Zr4SiC2 [P2_1/m, No. 11], neutral V_{Zr} (16-fold site), supercell of 28 atoms | r²SCAN | largest displacement of a host atom: 0.203 Å
AlCoMn2 [F-43m, No. 216] | PBEsol (remark: doubtful) | maximum spin magnetic moment on a single atom: 2.405 Bohr magnetons
HfSTe [P2_1/m, No. 11] | rev-vdW-DF2 | mean atomic volume: 27 A^3/atom
Al4NP3 [R3m, No. 160], Sb_{P} (site 3 of 3), 1-in-12 replacement | r2SCAN+rVV10 | substitution energy: 2.3 eV
NiAs-type AlP(11-20) slab [P6_3/mmc, No. 194], 10.7 Å thick layer | r²SCAN | DOS near E_F (about ±0.4 eV): 0.173 states/eV per atom
scheelite-type VYO4, Ge_{V}, 1-in-4 replacement | r²SCAN | net spin magnetization integrated over the cell: 1 Bohr magnetons | maximum spin magnetic moment on a single atom: 0.144 Bohr magnetons
Nb2Si3C5 [P3m1, No. 156], B_{C} (site 3 of 5), 1-in-20 replacement | HSE06 | substitution energy: 0.9 eV
Hg2Al10NbTaTi2 [Pmm2, No. 25], near configuration | optB88-vdW (remark: doubtful: it includes the strain energy of another functional's geometry) | binding energy E_b of the defect pair (negative for attraction): -0.831 eV